compound  space group  functional  remark  mixing energy relative to ZnGeN2 and ZnSiN2 in the P21/c structure [meV/atom]
triclinic Zn4SiGe3N8  #1  LDA  doubtful: it includes the strain energy of another functional's geometry  3.766